Crystal, Space group, Case, Functional, Remark, Result
Pmmn CuTe(001) on P-31m Ta2N(10-10), -, -, r²SCAN+rVV10, -, ideal work of separation 1.81 J/m^2; minimum interfacial distance 2.79 Å; ΔΦ (CuTe relative to Ta2N) 0.415 eV
Pm-3m NdCd(110)/Pm-3n V3Si(110) stack, -, -, r²SCAN+rVV10, -, ideal work of separation 2.75 J/m^2; minimum interfacial distance 2.66 Å; ΔΦ (NdCd relative to V3Si) -0.386 eV
Pm-3m TmAu(111) on R-3c Al2O3(0001), -, -, r²SCAN+rVV10, -, minimum interfacial distance 2.38 Å; potential step due to the interface dipole 0.319 eV
HfSe3 on InSe, -, -, r²SCAN+rVV10, -, adhesion energy 14.1 meV/Å^2; d_interlayer 3.51 Å; interface dipole barrier -0.0309 eV
MoTe2 on BiTeCl, -, -, HSE06 with r²SCAN's spin-orbit shift, "unreliable, as it has next to no gap", calculated band gap of BiTeCl 1.54 eV; calculated band gap of MoTe2 1.37 eV
Pt(111) on HfO2(001) (baddeleyite structure), -, -, r²SCAN+rVV10, -, vertical distance across the interface 1.74 Å
Fm-3m Pt(100) on Pa-3 RuSe2(100), -, -, r²SCAN+rVV10, this method failed a lab check: work of separation, ideal work of separation 2.44 J/m^2
cubic Ba2Ir3O9, I23, (100) facet, DFT-r2SCAN, -, surface energy per unit area 1.0 J/m^2
I-42d CuInSe2(101)/Imma SiB3(010), -, -, r²SCAN+rVV10 with HSE06 band edges, -, valence band step from SiB3 to CuInSe2 0.304 eV; conduction band step from SiB3 to CuInSe2 -1.14 eV
"Im-3m Li(110) on I41/amd Mo2N(101), fit 3", -, -, r²SCAN+rVV10, -, ideal work of separation 2.66 J/m^2; minimum interfacial distance 1.89 Å; ΔΦ (Li relative to Mo2N) -0.679 eV
I4/mmm In(001) on Fm-3m GeTe(100), -, -, r²SCAN+rVV10 with HSE06 band edges, this method failed a lab check: a barrier's change between two metals on one substrate, φBn 0.283 eV; φBp -0.00160 eV
P4/nmm LaOBr(001)/P-3m1 BaMg2Sb2(0001), -, -, r²SCAN+rVV10 with HSE06 band edges, -, valence band step from BaMg2Sb2 to LaOBr -3.99 eV; conduction band step from BaMg2Sb2 to LaOBr -0.133 eV
"Fm-3m CaF2(111) on F-43m GaAs(111)B, fit 2", -, -, r²SCAN+rVV10, -, ideal work of separation 0.545 J/m^2; minimum interfacial distance 1.88 Å; potential step due to the interface dipole -0.562 eV
bilayer CrGeTe3, -, -, r²SCAN+rVV10, this method failed a lab check: work of separation, W_sep 0.282 J/m^2
I4/mmm VNi3(001)/I4_1/amd In2S3(001) stack, -, -, r²SCAN+rVV10, -, minimum interfacial distance 2.20 Å; potential step due to the interface dipole -0.314 eV
R-3m Bi(01-12) on F-43m AlSb(110), -, -, r²SCAN+rVV10, this method failed a lab check: work of separation, ideal work of separation 0.487 J/m^2